## Ba6 Ge3 Pb1 Sn2 (#5)
LDA results
remark: doubtful: it includes the strain energy of another functional's geometry
ΔE_mix vs. Amm2 Ba2SnGe and Amm2 Ba2PbGe: 0.027 meV atom⁻¹